## In4SeS7 in Cm
DFT-LDA results
remark: doubtful: it includes the strain energy of another functional's geometry
ΔE_mix vs. C2/m InSe2 and C2/m InS2: 7.142 meV per atom